With SevenNet-l3i5 (machine-learned potential), we obtain for a neutral Ti-on-Hf antisite in HfTi3N4 [Pm-3m] (32-atom cell, from the pure elements) a formation energy of -0.18 eV.

Calculations on CsRbPt3S4 [Fmm2] with DFT (PBE) yield a computed band-gap energy of 1.43 eV.

Calculations on a neutral Ti vacancy (site 1 of 2) in HfZrTi2O8 [I-4] (simulation box of 24 atoms) with DFT (PBEsol) yield a computed largest energy gap near the Fermi level of 2.486 eV and a computed gap between the highest occupied and lowest unoccupied levels of 0.098 eV.

With SevenNet-l3i5 (machine-learned potential), we obtain for Mg2InGa3O8 [R-3m] a bulk modulus of 151 GPa.

With DFT (PBE), we obtain for LaCu2Ge2 [I4/mmm] a volume per atom of 18.4 A^3/atom.

With PBE+D3(BJ), we obtain for a sheet of InSbTe3 [R3m] (1 ML) (remark: doubtful) a CBM depth below vacuum of 4.90 eV.

With DFT (PBEsol), we obtain for InGaPSb(11-20) [P3m1] (6.3 Å thick layer) a surface formation energy of 0.55 J/m2.

With HSE06@PBE, we obtain for the (010) surface of Li2PdO2 [Immm] (3.8 Å film) a CBM depth below vacuum of 2.05 eV.

With DFT-LDA, we obtain for a sheet of CuI [P3m1] (1 layer) a computed lowest direct bandgap of 2.089 eV. Measurements on bulk CuI (γ, zincblende, F-43m) find a band gap of 3.12 eV (0 K, direct).

With vdW-DF-cx, we obtain for the (001) surface of Fe [Fm-3m] (3.4 Å film) a computed band-gap energy of 0.00 eV. When bulk Fe (Im-3m) is measured, the band gap is 0 eV (a metal, no gap).

Calculations on a sheet of Sn3ZnO4 [Pmm2] (2-layer slab) with r2SCAN+D3(BJ)-ATM (remark: doubtful) yield a CBM depth below vacuum of 3.59 eV.

Calculations on CsKS(110) [F-43m] (10.9 Å thick layer) with DFT (PBEsol) yield an average nearest-neighbor distance of 3.189 Å, a slab thickness d between the centres of the outermost atoms of 8.985 Å and a separation of the closest pair of atoms of 3.051 Å.

With DFT (PBE), we obtain for PbSnO2(110) [Imma] (3.9 Å thick layer) a computed band-gap energy of 1.55 eV.

Calculations on a neutral C vacancy (next to 3 Ga and 1 Nb) in GaNbC2 [P63mc] (32-atom cell, from the pure elements) with SevenNet-l3i5 (machine-learned potential) yield a formation energy of -1.50 eV.

With DFT (PBE), we obtain for InGaAsSb(11-20) [P3m1] (4.4 Å thick layer) a CBM depth below vacuum of 3.72 eV.

Calculations on a (10-10) film of aluminum arsenide (thickness ≈ 14 Å, N substituted for the outermost As) with PBE+D3(BJ) yield a CBM depth below vacuum of 3.91 eV.